Calculated properties

formula, system, theory, remark, result
"thermal ALD of HfN on Hf/N-terminated HfN(100) from Hf(N(CH3)2)4, then NH3", "doses: 10 Pa for 2 s then 100 Pa for 10 s, with 5 s purges", a mean-field microkinetic model on optB88-vdW//rev-vdW-DF2 (worse than guessing on published processes), "this model missed its lab check; the model lacks some of a nitride's states, so a lack of growth may be false; growth from the precursor alone may be false; the model has no sink for the precursor's carbon, so any that stays limits growth; saturation is unsure, as dense layers rebuild the surface; unlimited, CVD-like growth from an endless supply of gas, off the film's composition, with solid C favoured", net Hf atom uptake per ALD cycle at 400 °C 4.8 atoms/nm²; net N atom uptake per ALD cycle at 400 °C 6.4 atoms/nm²
reaction Rh(EtCp)(chd)* + O* → Rh(cyclo[CH2CHCHCHCHCH])(EtCp)* + OH* on Rh(211) precovered with 7.9 O per nm², "1.78 nm² cell, chd: 1,3-cyclohexadiene", harmonic transition-state theory on rev-vdW-DF2, "this method missed its lab check on clean surfaces' barriers; the layer rearranges into a higher form than its reference, and a lower one may exist; an adsorbate's ring lies on the surface, and has nearly left its metal; the surface itself rearranges; the barrier may be too low, as DFT didn't follow the whole path; may be too fast, as any rise to the separated fragments isn't counted", "log10 of the forward rate coefficient in s⁻¹ per surface site at 200 °C, for unit coverages of the reactants 9.1; log10 of the forward rate coefficient in s⁻¹ per surface site at 300 °C, for unit coverages of the reactants 9.8; log10 of the forward rate coefficient in s⁻¹ per surface site at 400 °C, for unit coverages of the reactants 10.3"
aqueous [Ce(NO2)(H2O)7]²⁺ ion, "distorted capped square antiprismatic, doublet, ligand bound by 2 O; ligand, in any protonation state: nitrite", ωB97M-V/SMD//B3LYP-D4 with no outer waters, -, minimum Ce–O(ligand) Wiberg bond order 0.26; maximal Wiberg bond index from Ce to a ligand O atom 0.29; lowest Ce–H2O bond order (Wiberg) 0.29; largest Wiberg index between cerium and any aqua ligand 0.31
tetragonal P42/nmc ZrO2 co-doped with Al on 6.25% of cation sites and Cl on 3.12% of anion sites, "stress-free, one quasi-random Zr30Al2O62Cl2 cell", HSE06, "not checked against measurements; the tetragonal cell is distorted, and is tetragonal only on average", theoretical band gap (counting any defect levels) 5.7 eV
4H-SiC, "Ru_i, 4H polytype, charge -1, spin 1/2, about C1 symmetry, nucleus: Si with 4 C at 1.86 to 2.00 Å and 1 Ru at 2.29 Å, 2.29 Å from the atom with the most spin", r2SCAN on HSE06 geometries, -, atomic spin population (Voronoi partitioning) 0.003 electrons
the reaction 1/3 ScSi(s) + SiH3Cl(g) → 1/3 ScCl3(s) + 4/3 Si(s) + 3/2 H2(g), -, rev-vdW-DF2, not checked against measurements, electronic reaction energy ΔEr -1.14 eV; Gibbs free energy of reaction at 200 °C and 1 bar partial pressure of each gas -1.25 eV; Gibbs free energy of reaction at 300 °C and 1 bar partial pressure of each gas -1.26 eV; Gibbs free energy of reaction at 400 °C and 1 bar partial pressure of each gas -1.28 eV
intermediate of the gas-phase ligand exchange Zr(N(CH3)2)4 + SiH2Cl2 → Zr(N(CH3)2)3Cl + SiH2ClN(CH3)2, "singlet, with both the old and the new bonds", ωB97X-D3(BJ), -, Si–N separation for the bond created by the reaction 1.95 Å; Si–N Mayer BO (bond made in the reaction) 0.64
perovskite SrZrO3 with 1 Sc for Zr and 1 interstitial H in 8 formula units, "lowest arrangement found, stress-free, space group P1, pseudocubic axes a ≤ b ≤ c, single domain at 0 K and fixed strain", PBEsol, "the same calculation in r2SCAN+rVV10 missed its lab check; the cell is polar, so this may be a frozen ferroelectric's response", mean static dielectric constant ε0 34.4; static εr (E ∥ a) 30.8; static κ along the b axis 33.5; c-axis static dielectric constant 38.8